According to LDA, monoclinic Al₅GaZr₆ (C2/m, #12) (remark: doubtful: it includes the strain energy of another functional's geometry) has an E_form of -0.49 eV atom⁻¹.
According to revTPSS, trigonal Al₁₀WNb (P312, #149) (remark: doubtful: it includes the strain energy of another functional's geometry) has an E_form of -0.19 eV atom⁻¹.
According to r2SCAN, MgB2ZrO6 (R-3) (remark: doubtful: it includes the strain energy of another functional's geometry) has an E_form of -3.08 eV atom⁻¹.
At the r²SCAN+rVV10 level, Zr2TiVSi4 (Pmm2) (remark: doubtful: it includes the strain energy of another functional's geometry) shows an E_form of -0.54 eV atom⁻¹.
According to PBE, orthorhombic Ti₂ZrHfO₈ (Pmm2, #25) (remark: doubtful: it includes the strain energy of another functional's geometry) has an E_form of -3.10 eV atom⁻¹.
According to PET-OMAD-S+D3(BJ) (machine-learned potential), 2H-SiC (P63mc) (started as wurtzite) has an E_form of -0.31 eV atom⁻¹. In the lab, SiC (phase not stated) shows a formation enthalpy of -67 kJ/mol (298 K).
At the r2SCAN level, trigonal NbRuN (P3m1, #156) (remark: doubtful: it includes the strain energy of another functional's geometry) shows an E_form of -0.22 eV atom⁻¹.
At the WC level, cubic GaFe₃N (Pm3̄m, #221) shows an E_form of -0.23 eV atom⁻¹.
According to SevenNet-0 (machine-learned potential), rhombohedral NbTaNa₂Se₆ (R3, #146) has an E_form of -0.73 eV atom⁻¹.
At the r2SCAN level, Pb4Sn3Se7 (R-3m) shows an E_form of -0.58 eV atom⁻¹.
According to vdW-DF2, AlB7N8 (Imm2) (remark: doubtful: it includes the strain energy of another functional's geometry) has an E_form of -1.29 eV atom⁻¹.
At the revPBE level, ZrTi3N4 (Cmmm) (remark: doubtful: it includes the strain energy of another functional's geometry) shows an E_form of -1.76 eV atom⁻¹.
According to PBE, VNbO4 (Pmma) has an E_form of -2.41 eV atom⁻¹.
According to MACE-MPA-0 (machine-learned potential), hexagonal TaScGeO (P6̄m2, #187) has an E_form of -1.36 eV atom⁻¹.
At the PBEsol level, hexagonal Hf₂SrBaS₆ (P6̄m2, #187) shows an E_form of -1.78 eV atom⁻¹.
At the revTPSS level, Nd2ZnTiO6 (P4/mmm) (remark: doubtful: it includes the strain energy of another functional's geometry) shows an E_form of -2.80 eV atom⁻¹.
According to PBEsol, In3BP4 (P-43m) has an E_form of -0.06 eV atom⁻¹.
According to LDA, rhombohedral Mn₂SeTe (R3m, #160) (moments aligned ferromagnetically) (remark: doubtful: it includes the strain energy of another functional's geometry) has an E_form of 0.35 eV atom⁻¹.
At the SevenNet-0+D3(BJ) (machine-learned potential) level, monoclinic Sb₂S₃ (C2/m, #12) shows an E_form of -0.36 eV atom⁻¹. Measurements on Sb2S3 (amorphous, orange) find a formation enthalpy of -36 kcal/mol, or -0.312 eV/atom (298 K).
At the PBEsol level, rhombohedral CdPb₃S₄ (R3̄m, #166) shows an E_form of -0.54 eV atom⁻¹.
According to LDA, monoclinic Sn₃NbS₈ (Pm, #6) (remark: doubtful: it includes the strain energy of another functional's geometry) has an E_form of -0.64 eV atom⁻¹.
According to LAK, BiPTa2O4Te4 (Cm) (remark: doubtful: it includes the strain energy of another functional's geometry) has an E_form of -1.21 eV atom⁻¹.
At the PBE+U level, double perovskite MoMnSr₂O₆ (P2₁/c, #14) shows an E_form of -2.68 eV atom⁻¹.
According to MACE-MPA-0 (machine-learned potential), hexagonal MoWTe₄ (P6̄m2, #187) (remark: doubtful: it includes the strain energy of another functional's geometry) has an E_form of -0.20 eV atom⁻¹.
At the LDA level, ZrTiSi2 (Pmmm) shows an E_form of -0.60 eV atom⁻¹.
According to PBEsol+SOC, orthorhombic CdSbSnBr (Pmmn, #59) (remark: doubtful: it includes the strain energy of another functional's geometry) has an E_form of -0.25 eV atom⁻¹.
According to LDA, Ga2Se2Te (R3m) (remark: doubtful: it includes the strain energy of another functional's geometry) has an E_form of -0.36 eV atom⁻¹.
At the PBE level, orthorhombic NbHfSi₄ (F222, #22) shows an E_form of -0.53 eV atom⁻¹.
At the PET-OMat-S (machine-learned potential) level, orthorhombic MoW₂VSi₈ (Cmmm, #65) shows an E_form of -0.40 eV atom⁻¹.
According to PET-OMat-S (machine-learned potential), cubic Ag₄NBr (P4̄3m, #215) has an E_form of 0.47 eV atom⁻¹.
At the PET-OMAD-S (machine-learned potential) level, TiNb3Si2C6 (P3m1) shows an E_form of 0.01 eV atom⁻¹.
According to MACE-MPA-0 (machine-learned potential), orthorhombic B₄N₃Sb (Pmm2, #25) (remark: doubtful: it includes the strain energy of another functional's geometry) has an E_form of -0.07 eV atom⁻¹.